Calculations on the (111) surface plane of calcium chloride (space group Fm3̄m) (7.6 Å thick film) with PBE yield a conduction band minimum below the vacuum level of 2.25 eV.

With r2SCAN, we obtain for indium-site lead (site 3 of 3) in InAlN₂ (space group P3m1) (1-in-9 replacement) an a-axis lattice constant of 3.317 Å, a c-axis lattice parameter of 16.50 Å, an average distance from the dopant site to its 4 nearest neighbors of 2.269 Å and an atomic volume change ΔΩ/Ω0 of 1.269 %.

With PBEsol, we obtain for the (112̄0) surface plane of In₂NP (space group P3m1) (3.8 Å thick film) a conduction band minimum below the vacuum level of 3.81 eV.

Calculations on GaAlN2 (space group P3m1) with PBE0@PBE yield a calculated maximum bandgap in the neighbourhood of the Fermi energy of 4.890 eV and a calculated HOMO-LUMO energy gap ΔEHL of 4.890 eV.

With r2SCAN, we obtain for a neutral silicon vacancy (site 2 of 2) in SnGe₂Si₃N₈ (space group C2) (supercell of 28 atoms) a mean radial shift ⟨Δr⟩ of the defect's first neighbours (negative if inward) of 0.123 Å and a largest host-atom relaxation distance of 0.300 Å.

Calculations on the (10-10) surface of wurtzite CdTe (space group P63mc) (12.1 Å film) with SevenNet-0+D3(BJ) (machine-learned potential) yield a γ_surf of 0.31 J/m2.

Calculations on Mn₂SbBi (space group P6̄m2) with PBE yield a calculated band gap of 0.00 eV.

Calculations on bismuth-site chromium (site 1 of 2) in bismuth triselenide (space group Pnma) (dopant: Cr, 12.5%) with LDA yield a net spin magnetisation per cell of 3 μB and a max. atomic spin moment ms of 3.106 μB.

Calculations on a film, in (0001) orientation, of Fe₃Co₂ (around 8 Å thick, {111} surface in the parent cubic setting, substitutional Ni on the outermost Co sites) with PBE yield a density of electronic states g(E) within roughly 0.2 eV on either side of the Fermi level of 0.876 states/eV per atom, a spin polarization near the Fermi level of -62.46 % and a max. atomic spin moment ms of 2.757 μB.

Calculations on an atomically thin sheet of TaWS₄ (space group Cm) (2 ML) with PBE+D3(BJ) yield a work function Φ of 5.88 eV.

With r²SCAN+rVV10, we obtain for a sheet of FePTe3 (space group R-3) (1 layer) a conduction band minimum below the vacuum level of 4.76 eV.

Calculations on the (11-20) surface of Cs2TiPCl (space group P-6m2) (8.5 Å film) with r2SCAN yield a net magnetic moment μ of 0.40 μB/atom.